Crystal & Symmetry & System & Functional & Remark & Result \\
\hline
H-passivated Si(110) (initially one H per top-layer Si) with HF added at a coverage of 0.8 nm⁻² & - & recoil ejection of F from the surface, kick along the outward normal to the F atom, which has 1 F-Si bond to the surface and is outermost, 1.25 nm² cell at 0 K & PBEsol on r2SCAN geometries & the same calculation in r2SCAN missed its lab check on differences between elements' cohesive energies & frozen-atom removal energy (to take neutral F far away with every atom frozen) 6.42 eV \\
an intermediate of the gas-phase reaction MoH2Cp2 + Si(OCH3)(OSiH3)3 → MoH(OSi(OSiH3)3)Cp2 + CH4 & - & singlet, whose only reacting bonds are the old Mo-H and the new C-H; second reactant: a molecular model of a methoxy group; surface modeled: silica & PW6B95-D3(BJ)//ωB97X-D3(BJ) & not checked against measurements & enthalpy at 298 K relative to the separated reactants 65.3 kJ/mol \\
a-HfF4 & - & reaction Hf* + 4 F* + 2 H(Me2amd)(g) → Hf vacancy + HfF2(Me2amd)2(g) + 2 HF(g) (Me2amd = N,N'-dimethylacetamidinate) at a top Hf atom (originally bonded to 6 F), 1.39 nm² cell & HSE06-D3(BJ)//r2SCAN+rVV10 & r2SCAN+rVV10 missed its lab check on which materials etch; one site of one small amorphous model & overall reaction energy per atom removed 3.25 eV \\
a-In–Ga–Zn–O with cation ratio In:Ga:Zn = 2:1:1 & - & O atom (bonded to 1 In, 1 Ga and 2 Zn; 2.92 Å from the defect) at an O vacancy (charge 0; the missing O was bonded to 3 In and 1 Zn; nearest metals In at 1.8 Å, Zn at 2.1 Å, In at 2.3 Å, In at 2.3 Å and Ga at 3.3 Å) & r2SCAN & such values missed their lab check; a learned potential made the glass; the sign means little, as η is near 1 & quadrupole coupling C_Q of ¹⁷O 2.63 MHz; field-gradient asymmetry η 0.99 \\
zinc-blende GaAs & F-43m & Ir on Ga's site, neutral, 1e20 defects/cm³ & r2SCAN + T-matrix and Boltzmann transport & this method missed its lab check; rough, as its electronic state depends on the k-points; rough, as its distortion may be an artifact of one k-point & lattice thermal conductivity at 200 K 18.5 W/(m K); lattice thermal conductivity at 400 K 12.3 W/(m K); lattice thermal conductivity at 600 K 9.21 W/(m K) \\
reaction Rh(MeCp)(chd)* → Rh(MeCp)* + chd* on Rh(211) precovered with 1.7 (MeCp) per nm² & - & 1.78 nm² cell, chd: 1,3-cyclohexadiene & RPBE//rev-vdW-DF2 & the layer has a lower arrangement that the search missed; DFT didn't follow the whole path & energy of the transition state relative to the gas-phase reactant 2.69 eV \\
monoclinic HfO2 & P21/c & interstitial W, net spin 0 μB at charge +4 and 1 μB at charge +3 & r2SCAN + one-dimensional multiphonon theory with HSE06 coupling & the spin is unsure; a lower electronic state was found; from an extrapolated curve; other routes probably dominate; such values missed their lab check badly, and real capture can be far faster & direct multiphonon capture cross-section at 300 K (electron capture at charge +4) 6.2e-24 cm² \\
aqueous cleavage of the Si-O bond of Si(OH)3-OB(OH)3⁻ (a cluster model of borosilicate glass) by two HF & - & 3 further explicit waters, etchant at 1 mol/L, its parts already together, associative path & r2SCAN-D4/SMD//B3LYP-D4 & this method missed its lab check & Gibbs energy of the reactant complex relative to the separated reactants (25 °C) -24.9 kJ/mol; Gibbs energy of the first transition state relative to the separated reactants (Si-F forms, 25 °C) 20.9 kJ/mol; Gibbs energy of the first intermediate relative to the separated reactants (adduct, 25 °C) 14.8 kJ/mol; Gibbs energy of the second transition state relative to the separated reactants (H transfer, 25 °C) 42.2 kJ/mol; Gibbs energy of the second intermediate relative to the separated reactants (adduct, 25 °C) -7.6 kJ/mol; Gibbs energy of the third transition state relative to the separated reactants (Si-O breaks, 25 °C) 1.3 kJ/mol \\
elementary step AlH(dmap)* → AlH* + dmap* over the Ni(111) slab & - & dmap: 1-dimethylamino-2-propoxide & harmonic transition-state theory on rev-vdW-DF2 & this method missed its lab check on barriers; DFT didn't follow the whole path & log10 of the forward rate constant in s⁻¹ (200 °C) 8.9; log10 of the forward rate constant in s⁻¹ (300 °C) 9.7; log10 of the forward rate constant in s⁻¹ (400 °C) 10.2; log10 of the backward rate constant in s⁻¹ (300 °C, per site at unit coverages) 7.1 \\
In-Ga-O in the amorphous phase (In:Ga at. ratio 1:5) & - & O atom (neighbours Ga at 1.90 Å (which has 4 O), Ga at 1.93 Å (4 O), Ga at 2.12 Å (5 O), In at 2.20 Å (6 O)), defect-free, quenched sample 7, 1 eV broadening, energy scale calibrated to ZnO's measured peak & r2SCAN with a full core hole & such values missed their lab check; a learned potential made the glass & onset of the O K-edge absorption (where the cross-section reaches 0.25 Mb) 532.99 eV; centroid of the O K-edge absorption (over 528 to 548 eV) 538.73 eV; peak energy of the O K-edge absorption (1st of 2 peaks) 534.5 eV; peak energy of the O K-edge absorption (2nd of 2 peaks) 537.4 eV \\
gaseous SeMe(CF3) & - & name: methyl(trifluoromethyl)selenium & G0W0@ωB97X-D3(BJ)//ωB97X-D3(BJ) & not checked against measurements & binding energy of occupied level 11 (counted from the highest, with levels of like energy grouped) 20.3 eV; binding energy of occupied level 12 (counted from the highest, with levels of like energy grouped) 21.7 eV; binding energy of occupied level 13 (counted from the highest, with levels of like energy grouped) 23.5 eV; binding energy of occupied level 14 (counted from the highest, with levels of like energy grouped) 25.1 eV; binding energy of occupied level 15 (counted from the highest, with levels of like energy grouped) 38.3 eV; binding energy of occupied level 16 (counted from the highest, with levels of like energy grouped) 41.0 eV \\
SiO2(101) (α-cristobalite, 4.9 single silanols/nm²) & - & band of the bend of CH bonded to two C and Ru (mixed with the C-C stretch of CH bonded to two C and Ru; the 4th highest in wavenumber of 5 such; one mode per cell) at the reacting site before the step O-Ru(C5H5)* + H2O → O-Ru(OH)* + CpH (earlier: RuCp2 binds at O-H and loses Cp as CpH), 1.6 nm² cell & PBEsol & not checked against measurements; rough, from few k-points & infrared intensity (per cell, summed over both in-plane directions) 8.1 km/mol \\
CH3 on Al/Rh-terminated RhAl(110) with 3.0 preadsorbed CH2CHCH2 per nm² & - & 1.01 nm² cell & rev-vdW-DF2 & this method missed its lab check on clean surfaces & adsorption energy (negative if bound) -1.86 eV; change in adsorption energy from the clean surface (positive if weaker) 0.07 eV \\
Mg-doped GaAlAs2 (P-4m2, 6.25% of Ga sites substituted, 6.8×10²⁰ cm⁻³) & - & ordered alloy, periodic array of neutral dopants, at the undoped r2SCAN lattice, no spin-orbit coupling & r2SCAN & the same calculation in HSE06 missed its lab check & rise of the absorption edge 0.316 eV; optical effective mass of the holes 0.509 m_e; unscreened plasma energy 1.36 eV \\
reaction Ru(Me-amd)2(CO)2* → Ru(CH3NC(CH3)NCH2)(Me-amd)(CO)2* + H* on Ru(0001) precovered with 7.5 O per nm² & - & 1.59 nm² cell, Me-amd: N,N'-dimethylacetamidinate & RPBE//rev-vdW-DF2 & the clean surface was searched harder than the layer & energy of the transition state less that on the clean surface, both relative to the gas 1.75 eV \\
cubic Sc2O3 & - & complex formed by a zirconium-for-scandium substitution and an aluminum-for-scandium substitution, charge -1, on the Sc site with 6 O at 2.12 Å and the Sc site with 6 O at 2.08 to 2.16 Å, atom: Al with 6 O at 1.89 to 1.99 Å, part of the defect & HSE06 ΔSCF on r2SCAN geometries & such values missed their lab check, which had only other elements & core-level Al 2p binding-energy shift (relative to Al on Sc's site at charge 0) -0.37 eV \\
ligand-exchange pathway from IrCl3 + SiH2Cl2 to IrHCl2 + SiHCl3 in the gas phase & - & - & ωB97X-D3(BJ) & - & Ir-H distance (new bond in the first product) 1.54 Å; Ir-H Mayer bond order (new bond in the first product) 0.98; Hirshfeld charge on the Ir in the first product 0.21 e; Si-Cl distance (new bond in the second product) 2.03 Å; Si-Cl Mayer bond order (new bond in the second product) 1.22; Hirshfeld charge on the Si in the second product 0.35 e \\
C on O's site with added H near the interface of amorphous Al2O3 on amorphous InGa3Zn2O8 & - & 1.8 Å into the amorphous InGa3Zn2O8 from interface 1 & TASK & one site in one model; a metastable level in HSE06; the glass itself may hold the carrier; the passivant doesn't stay bonded at the defect; includes a wider rearrangement of the stack; an unsure charge correction; its depth differs with its charge; the same calculation in HSE06 missed its lab check & transition level above valence band of amorphous InGa3Zn2O8 (+3/+2) 2.50 eV \\
MgF2(110) & - & ligand transfer F* + AlCl(CH3)2 → CH3* + AlFCl(CH3), which hands CH3 to a top Mg atom (originally bonded to 5 F), 1.58 nm² cell & rev-vdW-DF2//r2SCAN+rVV10 & r2SCAN+rVV10 missed its lab check on barriers; a higher saddle may lie on the way; a lower path may exist; the barrier may be largely the molecule's release from another site; the product has a lower form; the saddle may be that of another motion & overall barrier (largest rise from any state to a later one, desorption included) 3.63 eV \\
the reaction RhCp(CO)2* → Rh(cyclo[CCHCHCHCH])(CO)2* + H* on Si-terminated MnP-type RhSi(011) (axes b < a < c) & - & - & harmonic transition-state theory on rev-vdW-DF2 & this method missed its lab check on barriers; an adsorbate's ring lies on the surface, and has nearly left its metal & log10 of the backward rate constant in s⁻¹ (300 °C, per site at unit coverages) -2.9 \\
C_O with added H near the a-Al2O3/a-InGaZnO4 interface & - & 6.3 Å into the amorphous InGaZnO4 from interface 2 & HSE06 & one site in one model; one charge is only metastable; the passivant doesn't stay bonded at the defect; includes a wider rearrangement of the stack; an unsure charge correction; this method missed its lab check & transition level above valence band of amorphous InGaZnO4 (+5/+4) 5.81 eV \\
B-Nb2O5 & C2/c & zirconium-for-niobium substitution & HSE06 & - & displacement of the Zr atom from the lattice site (charge +1) 0.14 Å \\
hydroxylated β-Ga2O3 substrate, (010) face, OH site density 5.8 nm^-2 (terminal) and 5.8 nm^-2 (bridging) & - & reaction O-SnI3* + H2O → O-SnI2(OH)* + HI (co-reactant's ligand exchange; following O-H* + SnI4 → O-SnI3* + HI; the grafted Sn is bonded to one O and two OH of the surface), 1.37 nm² cell & r2SCAN+rVV10 & the saddle covers only part of the step & zero-point correction to the activation barrier (from the adsorbed state) -0.03 eV; zero-point correction to the transition-state energy (relative to the separated reactants) 0.09 eV \\
adsorbed Mn monomer on compressively strained Cu(100) (1.5%, biaxial) & - & - & RPBE & the same calculation in r2SCAN+rVV10 missed its lab check on metal adatoms & adsorption energy from the free atom (negative if bound) -2.154 eV \\
GeF3-NH2 + H2O reaction (aq, Ge–N cleavage, cluster model of oxidized Ge nitride surface) & - & 3 further explicit waters, in pure water, associative path & LC-ωPBE-D3(BJ)/SMD//B3LYP-D4 & this method missed its lab check; no saddle was found, so a constrained structure stands in for it & Gibbs energy of the first transition state relative to the separated reactants (Ge-O forms, 25 °C) 28.9 kJ/mol \\
2H-MoSe2 (P63/mmc) with 6.25% of the Se atoms replaced by O (2.0×10²¹ cm⁻³) & - & bulk layered crystal, periodic array of neutral dopants, at the undoped r2SCAN+rVV10 lattice, no spin-orbit coupling & HSE06 on r2SCAN+rVV10 geometries & not checked against measurements & energy of the conduction valley at 0.25 of the way from K to H relative to the band edge (undoped host) 0.172 eV; change on doping in the energy of the conduction valley at 0.25 of the way from K to H relative to the band edge -0.285 eV; depth of the valence valley at K below the valence band edge (undoped host) 0.274 eV; change on doping in the depth of the valence valley at K below the valence band edge 0.194 eV \\
non-crystalline Al2O3 layer over a non-crystalline SiO2 underlayer & - & O atom (bonded to 2 Si at 1.60 to 1.64 Å with an angle of 123°; 2.7 Å from the defect's centre; 2.3 Å into the amorphous SiO2 from the interface) at interstitial H (charge -1; 4.5 Å into the amorphous SiO2 from the interface) in a stack & PBEsol ΔSCF on HSE06 geometries & atoms' shifts narrowly missed their lab check; one small model of the interface; includes this model's interface dipole & core-level O 1s binding-energy shift (relative to the mean line inside the amorphous Al2O3 without the defect) -0.82 eV; initial-state part of the O 1s shift (relative to the mean line inside the amorphous Al2O3 without the defect) -1.34 eV; final-state (screening) part of the O 1s shift (relative to the mean line inside the amorphous Al2O3 without the defect) 0.52 eV \\
2×1 reconstructed Si0.5Ge0.5(100) surface, each dimer atom bearing one H, with F substituted for H at a density of 1.6 per square nanometre & - & recoil ejection of SiF from the surface, kick along the outward normal to the group SiF as a whole, which has 1 Si-Si and 2 Si-Ge bonds to the surface and whose Si lies 1.55 Å below the highest atom, 1.22 nm² cell at 0 K, one trajectory after a recoil of 7.872 eV & r2SCAN molecular dynamics & - & kinetic energy of the SiF along the normal (at 10.3 fs) 6.72 eV; kinetic energy of the SiF along the normal (at 19.3 fs) 4.93 eV; kinetic energy of the SiF along the normal (at 32.8 fs) 3.08 eV; kinetic energy of the SiF along the normal (at 47.8 fs) 2.35 eV; kinetic energy of the SiF along the normal (at 64.3 fs) 1.83 eV; kinetic energy of the SiF along the normal (at 83.8 fs) 1.29 eV \\
monoclinic ZrO2 & - & iridium-for-zirconium substitution, charge +3, spin 2, about C1 symmetry, nucleus: O with 1 Ir at 1.94 Å and 3 Zr at 2.31 to 2.76 Å, 1.94 Å from the atom with the most spin & HSE06 & - & net p spin on the atom (in its PAW sphere) 0.234 electrons \\
interstitial H near the Si3N4/Si(111) interface & - & 0.9 Å into the amorphous Si3N4 from interface 1, bonded to 1 N at charge +1, bonded to 1 N at charge -1 & HSE06 & one site in one model; one charge is only metastable; the H stays a proton, with its electrons on the stack's own atoms; this method missed its lab check & transition level above valence band of amorphous Si3N4 (+1/-1) 2.94 eV; transition level below conduction band of amorphous Si3N4 (+1/-1) 1.50 eV \\
N on O's site near the interface of Al2O3 on GaN(0001) & - & 2.7 Å into the amorphous Al2O3 from interface 1, the Ga face, (0001), of GaN against Al2O3, at a site bonded to 3 Al & HSE06 & one site in one model; the glass itself may hold the carrier; includes a wider rearrangement of the stack; not converged with the cell's size; this method missed its lab check & transition level above valence band of GaN (+1/0) 0.27 eV; transition level below conduction band of GaN (+1/0) 2.94 eV; transition level above valence band of amorphous Al2O3 (+1/0) 0.98 eV; transition level below conduction band of amorphous Al2O3 (+1/0) 4.46 eV \\
splitting of CH2CHCH* into CH2CH* + CH* on the mixed nitrogen/titanium-terminated TiN(100) surface & - & - & RPBE//rev-vdW-DF2 & - & activation barrier from the adsorbed reactant 1.85 eV \\